First-principles data

SrLaScSnO₆ (R3, no. 146) / MACE-MPA-0 (machine-learned potential) (remark: doubtful: the cell and its end members may not have kept one structure) / energy of mixing from SrLa2SnO6 and SrSc2SnO6 in the R3 structure: -66.46 meV/atom